Computed values

Task: estimate the GGA-PBE result for Li7PS2 (P3m1).
Answer: net magnetic moment 0.00 μB/atom

Q: What does anisotropic Eliashberg theory in PBEsol give for Rh2TiMg (Fm-3m)?
A: The superconducting temperature by anisotropic Eliashberg theory is 0.0 K.

Q: What does r²SCAN+rVV10 give for NiNaKP (P2_1/m)?
A: The density is 2.30 g/cm³, the cohesive energy is 3.00 eV/atom and the states at Fermi level is 0.157 per eV per atom.

Task: estimate the r²SCAN result for SrTlPOS3 (Pnma).
Answer: net magnetic moment 0.00 μB/atom

Task: estimate the r²SCAN result for Li4RhH4 (I4/m).
Answer: plasma energy in r2SCAN 4.03 eV, resistivity at 300 K of a square wire 8 nm wide in r2SCAN 21.0 μΩ cm, phonon-limited resistivity at 77 K by Ziman's formula in r2SCAN 1.45 μΩ cm, rise of the phonon-limited resistivity with temperature at 300 K in r2SCAN 0.494 % per K, Drude lifetime of the electrons at 300 K in r2SCAN 19.1 fs and ratio of the highest to the lowest resistivity by direction in r2SCAN 2.26

In experiments on ZrF4 (C2/c), the density is 4.5 g/cm³ and the cohesive energy is 5.85 eV per atom (heats of formation).
Task: estimate the r²SCAN result for ZrF4 (P42/m).
Answer: density 4.58 g/cm³, energy above competing phases -345 meV/atom and cohesive energy 5.89 eV/atom

Task: estimate the r²SCAN+rVV10 result for La3GaBr3 (Pm-3m).
Answer: density 5.29 g/cm³, energy above competing phases -36 meV/atom, cohesive energy 4.49 eV/atom and states at Fermi level 0.23 per eV per atom

Task: estimate the r²SCAN result for NbPt2 (Immm).
Answer: formation energy -0.77 eV/atom